Simulation summary

TASK predicts that a sheet of orthorhombic SiAs2 (Pbam) (3 layers) has a VBM depth below vacuum of 5.33 eV.

hybrid DFT (HSE06) gives As substituting for Si (site 2 of 3) in Sr2Pd3ZnSi4 (P-4m2) (25% As) an average DOS within approximately ±0.4 eV of the Fermi level of 0.341 states/eV per atom.